First-principles data

Within PBEsol, CoPd2Al3 (P4/mmm) is found to have a bulk modulus of 176 GPa.